* Na₂Ba₂V₃F₁₂ (space group R3): r²SCAN+U (remark: the magnetic order is undecided) total magnetic moment per atom 0.16 μ_B/atom
* NbNiB (space group Cmcm): r2SCAN total magnetic moment per atom 0.00 μ_B/atom